Calculated properties

We ran HSE06 with spin-orbit coupling where it matters, over all directions on Al4 P4 S1 Zn1 (space group R3m, #160) and found that its CBM effective mass is 0.37 m_0.
When As1 Gd3 O3 (space group C2/m, #12) is calculated with r²SCAN, the V/N is 18 Å3/atom.